Calculated properties

We ran DD-RSH-CAM with spin-orbit coupling on tetragonal silver tetraiodozincate (I-42m, #121) and found that its calculated excess of the least direct gap over the band gap by DD-RSH-CAM is 0.00 eV. We ran DD-RSH-CAM with spin-orbit coupling on defect stannite zinc gallium selenide (I-42m, #121) and found that its calculated excess of the least direct gap over the band gap by DD-RSH-CAM is 0.00 eV.